Simulation summary

We ran hybrid DFT (HSE06) on Ge on Mg's site in MgZn3Se4 [P-43m] (an ordered alloy) and found that its max. stable charge state q is 2 e and its lowest stable net charge is 0.00 e.

We ran PBEsol ΔSCF on r²SCAN+rVV10 geometries on a surface Si atom (bonded to 3 Co and 3 Si, and to Si of the adsorbate; level with the adsorbate-free surface's top heavy atom) beside intact adsorbed SiI4 on bare CoSi2(111) slab whose topmost trilayer is Si–Co–Si (adsorption density 0.91 nm⁻²) (remark: its lab check passed, but had no case like this; at best metastable, as a reacted form is lower) and found that its Si 2p3/2 core-level binding energy relative to E_F (calibrated against one experimental peak) is 99.30 eV and its ΔE_B(Si 2p3/2) relative to the substrate line is -0.28 eV.

We ran PBEsol on HSE06 geometries on a nearest-neighbor In_Hf–Ta_Hf pair in monoclinic hafnia (charge -1, spin 1/2, about C1 symmetry, nucleus: O with 3 Hf at 2.16 to 2.25 Å and 1 Ta at 2.17 Å, 2.17 Å from the atom with the most spin) and found that its a_iso(¹⁷O) is 2.00 MHz, its anisotropic part b of the ¹⁷O hyperfine interaction (A∥ = a_iso + 2b) is -3.95 MHz, its nuclear quadrupole coupling constant of ¹⁷O is -1.02 MHz and its Voronoi spin population of the atom is 0.043 electrons.

When cadmium telluride (CdTe) [No. 216] (under uniaxial compression along [110], all other stress components relaxed) is calculated with DFT (r2SCAN) (remark: past the first instability in r2SCAN), the stored elastic energy at 24% strain in compression is 392.4 meV/atom.

We ran DFT (r2SCAN) on an H atom (neighbours Ga at 1.54 Å (which has 3 O); nearest O at 2.26 and 2.53 Å) at an O vacancy with one H 3.9 Å away (charge 0; as H on metal; the missing O was bonded to 1 In and 2 Ga; the metals nearest to the vacant site are Ga at 1.4 Å, In at 2.2 Å, In at 2.5 Å, In at 2.6 Å and In at 3.6 Å) in amorphous In-Ga mixed oxide with a molar In-to-Ga ratio of 3:1 (remark: a learned potential made the glass; this form is never the stable one in HSE06) and found that its s-orbital spin population in the atom's PAW sphere is 0.005 electrons.

We ran HSE06 on r²SCAN geometries on an H atom (neighbours In at 1.86 Å (which has 5 O), In at 1.89 Å (5 O); nearest O at 2.33 and 2.45 Å) at an O vacancy with one H 4.1 Å away (charge -1; as H on metal; the missing O was bonded to 3 In and 1 Ga; the metals nearest to the vacant site are In at 1.6 Å, In at 1.7 Å, In at 2.5 Å, In at 3.3 Å and In at 3.4 Å) in amorphous phase of In-Ga-Zn-O with 4:1:1 cation stoichiometry (remark: such values missed their lab check, which had only other elements; a learned potential made the glass; it may ionize in a larger cell; metals trap two of the electrons, and in HSE06 such forms are almost never as stable as charge +1) and found that its C_Q (e²qQ/h) of ²H is 0.053 MHz and its asymmetry parameter η of the electric field gradient tensor is 0.55.

When H/1H-MoS2 (one H atom, pristine free-standing monolayer) is calculated with RPBE-D3(0) on r²SCAN+rVV10 geometries (remark: barely checked against measurements), the E_b (most stable site, vs. free atom, positive when bound) is 0.68 eV and the E_ads(½ H2) at the deepest site is 1.60 eV.

When B trapped at a vacancy of Si in ZrSi2 [Cmcm] (the lowest of the inequivalent Si sites, B next to 2 Si, including the vacancy's formation, B taken from α-rhombohedral B, removed Si referred to the pure element) is calculated with r²SCAN+rVV10 on rescaled r²SCAN geometries (remark: not checked against measurements), the solution energy E_sol excluding zero-point energy is 0.29 eV.

When the reaction N-H* + ZnMe2 → N-ZnMe* + CH4 (first ligand exchange) on β-Si3N4(0001) with 6.0 NH2 and 6.0 NH per nm² (1.50 nm² cell) is calculated with r²SCAN+rVV10, the newly formed Zn–N bond distance in the final state is 1.82 Å.

When a Sb_Zn center in zinc-blende ZnTe (net magnetization 0 μB (q = +1), 1 μB (q = 0)) is calculated with HISS (remark: this method missed its lab check), the charge-state transition level (0/1+) referenced to the VBM is 1.49 eV and the charge-state transition level (0/1+) under the CBM is 1.15 eV.

When the reaction Cu(P(CH3)3)(acac)* → Cu(CH3C(O)CHC(CH2)O)(P(CH3)3)* + H* on Al-terminated θ-CuAl2(001) precovered with 1.6 acac per nm² (1.83 nm² cell, acac: acetylacetonate) is calculated with harmonic transition-state theory on optB88-vdW//rev-vdW-DF2 (remark: the same calculation in rev-vdW-DF2 missed its lab check on clean surfaces' barriers; the surface itself rearranges; any barrier to entering the layer is left out; may be too fast, as any rise to the separated fragments isn't counted), the log₁₀ of the reaction probability per gas-surface collision at 300 °C, without blocking by the layer is 0.0.

When the band of the O-H stretch of hydrogen-bonded OH bonded to Si (the lower in wavenumber of 2 such; one mode per cell) at the reacting site after the step O-H* + SiMe3(NMe2) → O-SiMe3* + HNMe2 on α-quartz SiO2(0001) with 9.7 geminal silanols per nm² (1.4 nm² cell) is calculated with r²SCAN+rVV10 (remark: such values missed their lab check in r2SCAN+rVV10; the product may have lower forms), the ω_harm is 3338 cm⁻¹ and the vibrational wavenumber in the harmonic approximation with hydrogen exchanged for deuterium is 2438 cm⁻¹.